Simulation summary

Task: estimate the r2SCAN meta-GGA result for hexagonal ScPtZn4 [No. 191].
Answer: interband ε2 (0.5 eV) 59, interband ε2 (0.75 eV) 51, interband ε2 (1 eV) 44, interband ε2 (1.25 eV) 39, interband ε2 (1.5 eV) 20 and interband ε2 (2 eV) 16

Q: What does r2SCAN meta-GGA give for monoclinic Mg5In2Sn2 [No. 12]?
A: The interband ε2 (3 eV) is 12 and the interband ε2 (5 eV) is 2.3.

Q: What does r2SCAN meta-GGA give for Rh3IrZn4 [P4/mmm]?
A: The interband ε2 (3 eV) is 12 and the interband ε2 (5 eV) is 4.5.

Q: What does r2SCAN meta-GGA give for Sr4Pt3Si [Pmm2]?
A: The interband ε2 (3 eV) is 7.7 and the interband ε2 (5 eV) is 4.6.

Task: estimate the r2SCAN meta-GGA result for orthorhombic Sr3Pt3Zn8 [No. 71].
Answer: interband ε2 (0.5 eV) 69, interband ε2 (0.75 eV) 47, interband ε2 (1 eV) 27, interband ε2 (1.25 eV) 20, interband ε2 (1.5 eV) 16 and interband ε2 (2 eV) 13

Q: What does r2SCAN meta-GGA give for rhombohedral SrPtAuIn [No. 160]?
A: The interband ε2 (3 eV) is 6.2 and the interband ε2 (5 eV) is 4.4.

Q: What does r2SCAN meta-GGA give for Sc4Zn3In [R-3m]?
A: The interband ε2 (0.5 eV) is 18, the interband ε2 (0.75 eV) is 7.5, the interband ε2 (1 eV) is 9.3, the interband ε2 (1.25 eV) is 22, the interband ε2 (1.5 eV) is 25 and the interband ε2 (2 eV) is 19.

Q: What does r2SCAN meta-GGA give for tetragonal Ba2Pd4ZnGe3 [No. 115]?
A: The interband ε2 (3 eV) is 6.2 and the interband ε2 (5 eV) is 6.1.